Calculated properties

Q: What does LDA give for β-Ge$_3$N$_4$?
A: The hole effective mass (harmonic mean over directions) is 5.284 m_0.

Q: What does PBE give for Na3CaLuSe4 in P-43m?
A: The hole effective mass (harmonic mean over directions) is 1.129 m_0.

As measured, unstrained TiO2 (anatase, I41/amd) has a hole mass of 0.8 m_e (298 K).
Task: estimate the PBEsol result for anatase TiO2 in I41/amd (+1.2% biaxial strain in the (001) plane).
Answer: hole effective mass (harmonic mean over directions) 1.388 m_0, elastic strain energy 2.792 meV per atom and mean in-plane stress σ$_∥$ (positive = tensile) 3.490 GPa

Q: What does TASK give for Ag$_2$LiScCl$_6$ in Fm$\bar{3}$m (at 6 GPa)?
A: The hole effective mass (harmonic mean over directions) is 1.194 m_0.

Task: estimate the mBJ result for Sr2MgWO6 in I4/m (remark: doubtful).
Answer: hole effective mass (harmonic mean over directions) 2.224 m_0

Q: What does PBEsol give for ordered Al$_{0.5}$In$_{0.5}$CuO$_2$ in P$\bar{3}$m1 (remark: doubtful)?
A: The hole effective mass (harmonic mean over directions) is 1.204 m_0.

Task: estimate the rev-vdW-DF2 result for ordered PbS$_{0.5}$Se$_{0.25}$Te$_{0.25}$ in Pm (+2.25% biaxial strain in the (100) plane) (remark: doubtful: the gap is so narrow that the bands may be inverted).
Answer: hole effective mass (harmonic mean over directions) 0.390 m_0

Task: estimate the PBEsol result for Ba$_2$YInSe$_5$ in Cmc2$_1$.
Answer: hole effective mass (harmonic mean over directions) 0.436 m_0

Q: What does PBEsol give for Zn5S4Te in I-4m2 (+1.5% biaxial strain in the (001) plane, other dimensions held)?
A: The hole effective mass (harmonic mean over directions) is 0.471 m_0, the elastic strain energy is 4.030 meV per atom and the mean in-plane stress σ$_∥$ (positive = tensile) is 2.202 GPa.

Task: estimate the r²SCAN result for K$_2$CaC$_2$O$_6$ in R$\bar{3}$m (+3% biaxial strain in the (0001) plane, other dimensions held) (remark: doubtful).
Answer: hole effective mass (harmonic mean over directions) 2.566 m_0

Task: estimate the PBE result for spinel CdAl$_2$Se$_4$ (on the lattice of CdCr2Se4).
Answer: hole effective mass (harmonic mean over directions) 0.546 m_0, G$_{VRH}$ 26.21 GPa, aggregate Young's modulus Y (VRH) 70.07 GPa, second-order elastic constant C$_{11}$ 87.99 GPa and second-order elastic constant C$_{12}$ 63.30 GPa

Task: estimate the PBEsol result for LiHgPO4 in Pnma.
Answer: hole effective mass (harmonic mean over directions) 1.756 m_0

Task: estimate the GLLB-SC result for NbNO in I4$_1$md (at 16 GPa).
Answer: hole effective mass (harmonic mean over directions) 0.626 m_0

Task: estimate the PBE result for NaLaTi$_2$O$_6$ in Imm2 (remark: doubtful).
Answer: hole effective mass (harmonic mean over directions) 1.831 m_0

Q: What does PBE give for Ba2TiSnO6 in Pmm2 (+1.6% uniaxial strain along [001]) (remark: doubtful)?
A: The hole effective mass (harmonic mean over directions) is 1.190 m_0.

Q: What does PBE+D3 give for GaAl$_2$N$_3$ in P3m1 (+3% uniaxial strain along [0001], other dimensions held) (remark: doubtful)?
A: The hole effective mass (harmonic mean over directions) is 0.551 m_0.